vacuum-separated ZrO₂ (111) slab containing 5 cation layers and constructed from the monoclinic structure (space group P21/c), surface loading of 5 H₂O for every 49 Å² of each face; r2SCAN+rVV10 (remark: not checked against measurements); surface stress along the cell's 7.33 Å edge (positive if tensile) 0.20 N/m; surface stress perpendicular to the cell's 7.33 Å edge (positive if tensile) -0.91 N/m; magnitude of the shear surface stress along the cell's 7.33 Å edge 0.72 N/m